MgRhPtAl (F-43m) / PET-OMat-S (machine-learned potential) / shear modulus (Hill average) 52.57 GPa / Young's modulus (Hill average) 141.7 GPa / elastic constant C11 186.7 GPa / elastic constant C12 138.5 GPa / elastic constant C44 88.00 GPa / Poisson's ratio (Hill average) 0.347
In₂AlGaSe₆ (P1, triclinic) / TPSS (remark: doubtful: it includes the strain energy of another functional's geometry) / energy of mixing from InGaSe3 and InAlSe3 in the Cc structure 0.373 meV/atom
Pb2NiN2 (Fmmm) / PBEsol+SOC / density of states within about 0.4 eV of the Fermi level 0.698 states/eV per atom / largest spin moment on one atom 0.353 μB / largest orbital moment on one atom, in size 0.020 μB
Zn3In3As2PTe3 (Cm) / HSE06 hybrid DFT / formation energy -0.5 eV/atom